Computed values

| Formula | Space group | System | Functional | Remark | Result |
|---|---|---|---|---|---|
| half-Heusler SnPtZr | - | +3% [001] uniaxial strain | PBEsol | - | average volume per atom 21.4 Å³/atom |
| AgH3N3C3O3Cl | R3m | - | MACE-MPA-0 (machine-learned potential) | - | stiffness matrix element C11 40.67 GPa; stiffness matrix element C12 29.18 GPa; stiffness matrix element C13 9.39 GPa; stiffness matrix element C33 29.63 GPa; stiffness matrix element C44 -1.23 GPa |
| Rb3CsTeSe | I2_12_12_1 | - | SevenNet-0 (machine-learned potential) | - | transverse sound velocity vt of the polycrystalline aggregate 1.196 km/s; elastic Debye temperature θD 107.9 K |
| La5YAu4In2 | I4mm | - | r2SCAN | without LO-TO splitting | top zone-centre optical mode 142 cm-1 |
| CrB-type ScSi | Cmcm | - | CHGNet 0.3.0 (machine-learned potential) | - | average volume per atom 18.3 Å³/atom |
| Cd2ZnO3 | Cmc2_1 | - | r2SCAN | - | calculated density 6.422 g/cc; mean nearest-neighbor separation 2.040 Å; cell length a 10.55 Å; length of lattice vector b 6.079 Å; unit-cell parameter c 5.457 Å; average distance from Zn to its 4 nearest neighbors 1.968 Å |
| VIn2AsO8 | Amm2 | - | r2SCAN | doubtful | directionally averaged hole effective mass (harmonic mean) 2.095 m_e |
| TiSi2C3 | P3m1 | 10 GPa | PBEsol+DMFT | - | largest persistent d-electron local moment in the paramagnet 0.000 μB; instantaneous d-shell moment (maximum over sites) 1.470 μB |